Computed values

Calculations on substitutional Ru on the Nb site in amorphous Ni₆₀Nb₄₀ (mean of the per-site values) with DFT (r2SCAN) (remark: not checked against measurements; a learned potential made the glass; only 2 sites gave a value) yield a substitution energy relative to bulk Ru and bulk Nb of 0.10 eV.
With optB88-vdW//rev-vdW-DF2, we obtain for CCHCHCHCCHO/Mo(111) (remark: the same calculation in rev-vdW-DF2 missed its lab check) a formation energy referenced to gas-phase CH₄, H₂O and H₂ of 4.65 eV.
With PBE0-D3(BJ)/SMD//B3LYP-D4 with 12 explicit outer waters, we obtain for the complex formation equilibrium [Al(H₂O)₆]³⁺ + C₇H₄O₃²⁻ ⇄ [Al(C₇H₄O₃)(H₂O)₄]⁺ + 2 H₂O in aqueous medium (ligand, in any protonation state: salicylate) (remark: the same calculation in ωB97M-V/SMD missed its lab check; the method's mean absolute error on like measurements is 2.2 log units) a log10 K_assoc at T = 25 °C of 16.6.
With DFT (r2SCAN), we obtain for silicon (space group Fd-3m) substitutionally doped with aluminum to 7.7×10²⁰ atoms/cm³ (1.56 atomic percent) (periodic dopants in the neutral charge state, lattice vectors of the r2SCAN-relaxed undoped host, spin-orbit effects omitted) (remark: not checked against measurements) a dopant scattering strength for holes 0.29 eV from the band edge at scattering vector 0.58 Å⁻¹, as rms matrix element times cell volume of 76 eV Å³.